Q: What does r²SCAN+rVV10 give for a neutral Se atom on Ge's site in clean germanium (111) surface with a 2×2 array of adatoms (1.66 nm² supercell) (remark: this method missed its lab check; includes a rearrangement of the surface)?
A: The E_seg (layer 6 → layer 1, site beneath an adatom), negative if favorable is -1.82 eV.